First-principles data

crystal	symmetry	system	theory	remark	surface energy γ [J/m^2]
Tl24Hg7SnBr40	I-4m2	(112) surface	r2SCAN meta-GGA	perhaps lowered by a distortion	0.1
D0a Cu3Al	-	(021) surface	r2SCAN meta-GGA	-	1.5
CoAuSn2	P-3m1	(01-12) surface, no spin	RPBE	-	0.8
NaNdFeWO6	P2_1	(001) surface	r2SCAN meta-GGA	-	0.8
AgCuZnSnTe4	I-4	(110) surface	r2SCAN meta-GGA	may be polar	0.4
Sc5GeSe5	C2/m	(20-1) surface	r2SCAN meta-GGA	-	0.6
Hf8C2N3	C2/m	(20-1) surface	r2SCAN meta-GGA	-	2.4
Cu6Al5	Cm	(312) surface	r2SCAN meta-GGA	-	1.3
Li2Ba2HfS5	C2/m	(10-1) surface	r2SCAN meta-GGA	may be polar	0.8
Ba2Au3Pb5	Ibam	(101) surface	r2SCAN meta-GGA	-	0.4
Nb3Ru4Zn	P4/mmm	(201) surface	r2SCAN meta-GGA	-	2.6
Nb5Ge3B	P6_3/mcm	(21-30) surface	r2SCAN meta-GGA	-	2.1